According to PET-OMat-S (machine-learned potential), RuFeCr₂V₁₂ [I4/mmm] has a bulk modulus of 200 GPa.
According to r²SCAN, a (110)-oriented AgY₂Se surface [Cmcm] (t_film = 11.7 Å) has a surface energy of 1.18 J/m2.
According to GGA-PBEsol, Sb substituting for Bi in Y2Ge2Bi [P4/mbm] (1 in 6) has a density of states within about 0.4 eV of the Fermi level of 0.577 states/eV per atom.
At the HSE06+D3(BJ) level, the neutral V_Sn defect (site 2 of 2) in Sn₃Zr₂Se₁₀ [C2/m] (vs. pure elements, 30 atoms/cell) (remark: doubtful: it includes the strain energy of another functional's geometry) shows a formation energy of 3.37 eV.
According to HSE06+D3(BJ), the Bi_Se defect (site 2 of 5) in Sn₃Ti₂Se₁₀ [P1̄] (on 1 of 20 sublattice sites) (remark: doubtful: it includes the strain energy of another functional's geometry) has a substitution energy of 1.02 eV.
At the rVV10 level, ordered Zr₀.₇₅Ti₀.₂₅Te₂ [R3̄m] (remark: doubtful) shows a density of states within about 0.4 eV of the Fermi level of 0.402 states/eV per atom.
According to r²SCAN, Sb4P3Se [Pm] has a density of states within about 0.4 eV of the Fermi level of 0.307 states/eV per atom.
At the r2SCAN+rVV10 level, the neutral Ni_Fe defect (site 2 of 3) in NiFe₇ [I4/mmm] (supercell of 32 atoms) shows a density of states within about 0.4 eV of the Fermi level of 0.564 states/eV per atom, a spin polarisation near the Fermi level of -53.82 %, a net spin moment of the cell of 78.35 μB and a largest spin moment on one atom of 2.966 μB.
At the rVV10 level, a nanosheet of NiTeS [P3m1] (layer count 2) shows a cleavage energy of 0.85 J/m2.
At the r2SCAN+SOC level, the neutral V_C defect (site 1 of 7) in Zr₃Hf₄C₇ [R3m] (supercell of 42 atoms) shows a density of states within about 0.4 eV of the Fermi level of 0.133 states/eV per atom.
According to r²SCAN, a (112̄0)-oriented Mo₃W₄ surface [R3m] (t_film = 4.4 Å) has a theoretical band gap of 0.00 eV.
At the PBE0-1/3 level, CsVS2O8 [P-3] (remark: doubtful) shows a theoretical widest gap near the Fermi level of 5.325 eV.
According to r²SCAN, the Te_S defect (next to 6 Pb) in Sn₂Pb₃S₂Se₃ [R3m] (on 1 of 8 sublattice sites) has a lattice constant a of 4.278 Å, a lattice constant c of 53.27 Å, a mean distance from the doped site to its 6 nearest neighbours of 3.165 Å and a change in volume per atom of 2.144 %.
According to HSE, the neutral Nᵢ defect in PdSr₂Ba₂ [P4/mmm] (supercell of 30 atoms) has a density of states within about 0.4 eV of the Fermi level of 0.640 states/eV per atom.
At the mTASK level, the Br_Se defect (site 1 of 4) in ordered In₀.₈₇₅Ga₀.₁₂₅Se₀.₅S₀.₅ [P1] (on 1 of 8 sublattice sites) shows a largest spin moment on one atom of 0.071 μB.
At the PET-OMAD-S (machine-learned potential) level, Sc4HfAl2 [R-3m] shows a volume of 20.4 Å³/atom.
According to HSE, Ni₂LaSbC [Cmcm] has a formation energy of -0.33 eV/atom.
According to PET-MAD-S 1.6 (machine-learned potential), PdCu₃Sr₄ [Pm] has a formation energy of -0.23 eV/atom.
At the r²SCAN level, a (110)-cut slab of AgYMg₂ (≈7 Å thick, Mg → Cd substitution at the outermost Mg sites) shows a work function of 3.69 eV.
According to r2SCAN+rVV10, the Cu_Al defect (6-fold site) in delta-Ni₂Al₃ (on 1 of 18 sublattice sites) has a density of states within about 0.4 eV of the Fermi level of 0.316 states/eV per atom.
According to r2SCAN+rVV10, a nanosheet of Sn₂CaS₅ [Pmmn] (layer count 3) has a theoretical band gap of 1.63 eV.
At the HSE level, In substituting for Mg in MgZnGaAl2 [I4mm] (1 in 5) shows a substitution energy of 0.47 eV.
At the HSE level, a (100)-cut slab of Rh₂BaGeP (roughly 8 angstroms thick) shows a density of states within about 0.2 eV of the Fermi level of 0.350 states/eV per atom.
At the HSE level, Ga substituting for Al in In2AlN3 [P63mc] (1 in 8) (remark: doubtful: it includes the strain energy of another functional's geometry) shows a substitution energy of 1.64 eV.